Computed values

formula	space group	case	theory	remark	result
Sr6Te2S3Se	C2	-	HSE	-	theoretical electronic band gap 2.75 eV
Cs2SrZn2Se4 (cesium strontium zinc selenide)	C2/m, #12	-	optB88-vdW	-	direction-averaged hole mass mh (harmonic mean) 0.884 m0
SiGeO4	P1, #1	+1% biaxial strain in the (100) plane	GGA-PBEsol	-	static dielectric constant κ 5.4
CoVO3 (cobalt vanadium oxide)	Cmcm, #63	-	PBEsol+SOC	-	total magnetic moment per atom 0.66 μB/atom
In3Al2As2P3	Imm2, #44	-	HISS+SOC	-	theoretical electronic band gap 1.90 eV
YAgSe2 (yttrium silver selenide)	P-421m, #113	-	GGA-PBEsol	doubtful	static dielectric constant κ 18.1
In4PAs2Sb	P-4m2, #115	-	GGA-PBEsol	-	formation enthalpy -0.14 eV atom⁻¹
IrPdO2	R-3m	-	GGA-PBEsol	-	bulk elastic modulus 210 GPa
Y-Ir-Zn compound Y2Ir2Zn	Immm, #71	-	PET-MAD-S 1.6 (machine-learned potential)	-	volume 19.9 Å^3/atom
Rb2Na2ThO4	C2/m	-	r²SCAN+D4	doubtful	direction-averaged hole mass mh (harmonic mean) 4.815 m0
CdSc2O4 (cadmium scandium oxide)	Fd-3m, #227	-	GGA-PBEsol	doubtful	direction-averaged hole mass mh (harmonic mean) 0.867 m0
BaGd2O3 (barium gadolinium oxide)	C2/m, #12	-	GGA-PBEsol	-	total magnetic moment per atom 0.00 μB/atom
Zr6PtSb2 (zirconium platinum antimonide)	P-62m, #189	+3.6% biaxial strain in the (11-20) plane	GGA-PBEsol	without LO-TO splitting	highest-frequency Γ mode without LO–TO splitting 218 1/cm
GaAl3SbAs3	P3m1, #156	-	PET-OMat-S+D3(BJ) (machine-learned potential)	-	bulk elastic modulus 65 GPa
TiMoSi3C5	P3m1, #156	-	GGA-PBEsol	-	formation enthalpy 0.05 eV atom⁻¹
LiMgP (lithium magnesium phosphide)	R-3m, #166	-	TASK	-	electron effective mass m* 0.31 m0